1. bare AlN(10-10), Al atom (in AlCl2; bonded to 2 Cl, and to 2 N and Al of the surface) of reacted AlCl3 (split into AlCl2 (on Al and N) and Cl (on Al)), coverage 1.08 per nm²: r2SCAN ΔSCF on r2SCAN+rVV10 geometries (remark: its lab check passed, but had no case like this; other products may be lower) Al 2p3/2 chemical shift referenced to the substrate's own Al 2p3/2 line 2.36 eV, Al 2p3/2 initial-state shift vs. the substrate line 2.20 eV, final-state term of ΔEB(Al 2p3/2) relative to the substrate peak 0.16 eV
2. clean NiAl(110) slab, surface Al atom (bonded to 8 Ni and 6 Al, and to N of the adsorbate; 2.0 Å below the adsorbate-free surface's top heavy atom) beside adsorbed atomic N, at a coverage of 1.08/nm²: PBEsol ΔSCF on r2SCAN+rVV10 geometries (remark: its lab check passed, but had no case like this; a bond of the surface opens) Al 2p3/2 chemical shift referenced to the substrate's own Al 2p3/2 line 0.39 eV
3. α-Al₂O₃ (0001) (hydroxylated, bridging OH: 15.3 nm⁻²), Al atom (bonded to 3 C, and to O of the surface) of intact adsorbed AlMe3, at a coverage of 0.73/nm²: r2SCAN ΔSCF on r2SCAN+rVV10 geometries (remark: its lab check passed, but had no case like this) Al 2p3/2 chemical shift referenced to the substrate's own Al 2p3/2 line -0.64 eV, Al 2p3/2 initial-state shift vs. the substrate line -0.74 eV, final-state term of ΔEB(Al 2p3/2) relative to the substrate peak 0.10 eV
4. gaseous tris(tert-butyl)aluminium (Al(tBu)3), Al atom (bonded to 3 C), isolated-molecule calculation: r2SCAN ΔSCF on r2SCAN+rVV10 geometries (remark: its lab check passed, but lacked some of these elements) ΔEB(Al 2p3/2) relative to Al bound to 3 Cl in AlCl₃(g) -3.98 eV, ΔBE_initial(Al 2p3/2) vs. Al bonded to 3 Cl in AlCl₃(g) -3.35 eV, final-state relaxation contribution to the Al 2p3/2 chemical shift from aluminum bonded to 3 chlorine atoms in the free AlCl₃ molecule -0.63 eV
5. Ru(0001)-(2×2) with 0.25 ML of O in hcp sites, Al atom (bonded to 2 C, and to O and Ru of the surface) of intact adsorbed AlMe3, at a coverage of 0.99/nm²: PBEsol ΔSCF on r2SCAN+rVV10 geometries (remark: not checked against measurements; partly dissociated, with a bond stretched by over 18%; at best metastable, as a reacted form is lower) core-level Al 2p3/2 binding-energy shift (relative to Al bonded to 3 C in gaseous AlMe3, after adding the adsorbate-free surface's work function) -0.71 eV
6. bare RuAl(110), Al atom (in C2H6Al; bonded to 2 C, and to 2 Ru of the surface) of reacted AlHMe2 (split into C2H6Al (on Ru) and H (on Ru)), coverage 1.00 per nm²: PBEsol ΔSCF on r2SCAN+rVV10 geometries (remark: its lab check passed, but had no case like this; other products may be lower) Al 2p3/2 chemical shift referenced to the substrate's own Al 2p3/2 line 0.99 eV
7. amorphous Si3N4 with 4.3 NH2 and 4.3 NH per nm², Al atom (bonded to 3 C, and to N of the surface) of intact adsorbed AlMe3, coverage 0.86 per nm²: HSE06 ΔSCF on r2SCAN+rVV10 geometries (remark: not checked against measurements; one small patch, and a learned potential made the glass; the surface is metastable, as it has a lower form) Al 2p3/2 binding energy shift relative to Al bonded to 3 C in gas-phase trimethylaluminum -3.11 eV
8. HfO₂ (amorphous, 6.7 surface OH per nm²), Al atom (in C4H10Al; bonded to 2 C, and to 2 O of the surface) of the adsorbed product of the step O-H* + AlEt3 → O-AlEt2* + C2H6, at a coverage of 0.84/nm²: HSE06 ΔSCF on r2SCAN+rVV10 geometries (remark: not checked against measurements; one small patch, and a learned potential made the glass; the product may have lower forms) Al 2p3/2 core-level shift (CLS) referenced to Al with 3 bonded C neighbors in the isolated AlEt3 molecule -1.89 eV
9. bare Si(100) slab with p(2×2) dimer buckling, Al atom (bonded to O and 2 C, and to Si of the surface) of intact adsorbed AlMe2(OiPr), at a coverage of 0.85/nm²: r2SCAN ΔSCF on r2SCAN+rVV10 geometries (remark: not checked against measurements; at best metastable, as a reacted form is lower) Al 2p3/2 XPS chemical shift with respect to Al bound to O and 2 C in gas-phase dimethylaluminium isopropoxide -1.62 eV, initial-state part of the Al 2p3/2 shift (relative to Al bonded to O and 2 C in gaseous AlMe2(OiPr)) 0.57 eV, final-state (screening) part of the Al 2p3/2 shift (relative to Al bonded to O and 2 C in gaseous AlMe2(OiPr)) -2.19 eV
10. hydroxylated wurtzite ZnO(0001), with 5.6 bridging OH per nm², Al atom (in AlCl2; bonded to 2 Cl, and to 2 O of the surface) of the adsorbed product of the step O-H* + AlCl3 → O-AlCl2* + HCl, coverage 0.92 per nm²: PBEsol ΔSCF on r2SCAN+rVV10 geometries (remark: not checked against measurements; the slab has an unscreened polarization field; the product may have lower forms) ΔEB(Al 2p3/2) relative to Al bound to 3 Cl in AlCl₃(g) -5.14 eV
11. gaseous dichloro(methyl)aluminium (AlMeCl2), Al atom (bonded to C and 2 Cl), isolated-molecule calculation: HSE06 ΔSCF on r2SCAN+rVV10 geometries (remark: its lab check passed, but lacked some of these elements) ΔEB(Al 2p3/2) relative to Al bound to 3 Cl in AlCl₃(g) -1.10 eV
12. clean Si-Co-Si trilayer-terminated CoSi₂(111), Al atom (bonded to 3 C, and to Si and Co of the surface) of intact adsorbed AlEt3, at a coverage of 0.91/nm²: r2SCAN ΔSCF on r2SCAN+rVV10 geometries (remark: not checked against measurements; at best metastable, as a reacted form is lower) core-level Al 2p3/2 binding-energy shift (relative to Al bonded to 3 C in gaseous AlEt3, after adding the adsorbate-free surface's work function) -1.14 eV, initial-state part of the Al 2p3/2 shift (relative to Al bonded to 3 C in gaseous AlEt3, after adding the adsorbate-free surface's work function) 1.45 eV, final-state (screening) part of the Al 2p3/2 shift (relative to Al bonded to 3 C in gaseous AlEt3, after adding the adsorbate-free surface's work function) -2.59 eV
13. p(2×1)-O/Mo(110) (0.5 ML, threefold hollow), Al atom (in C2H6Al; bonded to 2 C, and to 2 O of the surface) of reacted AlMe3 (split into C2H6Al (on O) and CH3 (on Mo)), at a coverage of 0.89/nm²: r2SCAN ΔSCF on r2SCAN+rVV10 geometries (remark: not checked against measurements; other products may be lower) core-level Al 2p3/2 binding-energy shift (relative to Al bonded to 3 C in gaseous AlMe3, after adding the adsorbate-free surface's work function) -1.06 eV, initial-state part of the Al 2p3/2 shift (relative to Al bonded to 3 C in gaseous AlMe3, after adding the adsorbate-free surface's work function) 1.00 eV, final-state (screening) part of the Al 2p3/2 shift (relative to Al bonded to 3 C in gaseous AlMe3, after adding the adsorbate-free surface's work function) -2.06 eV
14. SiO₂(101) (α-cristobalite, single SiOH: 4.9 nm⁻²), Al atom (in C2H7AlN; bonded to N and C, and to 2 O of the surface) of the adsorbed product of the step O-AlEt2* + NH3 → O-AlEt(NH2)* + C2H6 (earlier: AlEt3 monomer binds at O-H and loses Et as C2H6), at a coverage of 0.61/nm²: r2SCAN ΔSCF on r2SCAN+rVV10 geometries (remark: not checked against measurements; the product may have lower forms) Al 2p3/2 core-level shift (CLS) referenced to Al with 3 bonded C neighbors in the isolated AlEt3 molecule 0.44 eV, initial-state part of the Al 2p3/2 shift (relative to Al bonded to 3 C in gaseous AlEt3) 0.83 eV, final-state (screening) part of the Al 2p3/2 shift (relative to Al bonded to 3 C in gaseous AlEt3) -0.39 eV
15. gaseous (ethyldimethylamine)trihydridoaluminium (AlH3(NEtMe2)), Al atom (bonded to 3 H and N), isolated-molecule calculation: PBEsol ΔSCF on r2SCAN+rVV10 geometries (remark: its lab check passed, but lacked some of these elements) ΔEB(Al 2p3/2) relative to Al bound to 3 Cl in AlCl₃(g) -4.05 eV
16. amorphous InGaZnO4 with 6.9 OH per nm², Al atom (in C3H8AlO2; bonded to 2 O, and to 2 O of the surface) of the adsorbed product of the step O-AlMe(OiPr)* + H2O → O-Al(OH)(OiPr)* + CH4 (earlier: AlMe2(OiPr) monomer binds at O-H and loses Me as CH4), coverage 0.86 per nm²: HSE06 ΔSCF on r2SCAN+rVV10 geometries (remark: not checked against measurements; one small patch, and a learned potential made the glass; the surface is metastable, as it has a lower form; the product may have lower forms) Al 2p3/2 XPS chemical shift with respect to Al bound to O and 2 C in gas-phase dimethylaluminium isopropoxide -0.82 eV